{"compound": "GaAl3", "space_group": "#12", "method": "HSE12s+SOC", "density of states within about 0.2 eV of the Fermi energy [states/eV per atom]": 0.320, "Fermi velocity averaged over the Fermi surface [10⁵ m/s]": 14.10}
{"compound": "Mo2Si3C5", "space_group": "#160", "system": "-1% uniaxial strain along [0001]", "method": "r2SCAN+D3(BJ)+SOC", "density of states within about 0.2 eV of the Fermi energy [states/eV per atom]": 0.303}
{"compound": "PdNiGe", "space_group": "#129", "system": "-1.5% biaxial strain in the (110) plane", "method": "MGGAC", "density of states within about 0.2 eV of the Fermi energy [states/eV per atom]": 0.161}
{"compound": "Ti2Ru3Al", "space_group": "#123", "method": "AM05", "density of states within about 0.2 eV of the Fermi energy [states/eV per atom]": 0.440}
{"compound": "Ti2ZrVGe2", "space_group": "#115", "system": "-1% biaxial strain in the (001) plane", "method": "hybrid DFT (HSE06)", "density of states within about 0.2 eV of the Fermi energy [states/eV per atom]": 0.616, "E_strained − E_unstrained [meV atom⁻¹]": 2.850, "mean in-plane normal stress in the tension-positive convention [GPa]": -2.837}
{"compound": "RuCu8", "space_group": "I4/mmm", "method": "DFT (LDA)", "density of states within about 0.2 eV of the Fermi energy [states/eV per atom]": 0.694}
{"compound": "Ag2CuSn", "space_group": "#10", "system": "on the lattice of Ag2CuAl", "method": "hybrid DFT (HSE06)", "density of states within about 0.2 eV of the Fermi energy [states/eV per atom]": 0.241, "Fermi velocity averaged over the Fermi surface [10⁵ m/s]": 10.81}
{"compound": "Pt2Ni2CuRu3", "space_group": "Fmmm", "system": "-2% biaxial strain in the (001) plane", "method": "DFT (LDA)", "density of states within about 0.2 eV of the Fermi energy [states/eV per atom]": 1.442}
{"compound": "CoPt", "space_group": "#129", "system": "on the lattice of RuPt", "method": "LDA+SOC", "density of states within about 0.2 eV of the Fermi energy [states/eV per atom]": 1.140, "maximum site-projected spin moment [μ_B]": 1.797, "maximum absolute local orbital moment [μ_B]": 0.075, "measured": "unstrained CoPt (CuAuI type, P4/mmm): ordered moment = 1.6 μB (for Co, atomically ordered)"}
{"compound": "TaCu", "space_group": "#187", "method": "vdW-DF", "density of states within about 0.2 eV of the Fermi energy [states/eV per atom]": 0.677, "Fermi velocity averaged over the Fermi surface [10⁵ m/s]": 4.805, "Hill shear modulus [GPa]": 44.83, "VRH Young's modulus [GPa]": 122.3, "elastic constant C11 [GPa]": 231.3, "elastic constant C12 [GPa]": 171.0}
{"compound": "ZrGeSb", "space_group": "#129", "system": "+1% uniaxial strain along [001]", "method": "DFT (r2SCAN)", "density of states within about 0.2 eV of the Fermi energy [states/eV per atom]": 0.321, "E_strained − E_unstrained [meV atom⁻¹]": 1.297, "uniaxial stress σ (positive in tension) [GPa]": 1.871}
{"compound": "ZrAgCu4", "space_group": "#216", "method": "vdW-DF-C09", "density of states within about 0.2 eV of the Fermi energy [states/eV per atom]": 0.542}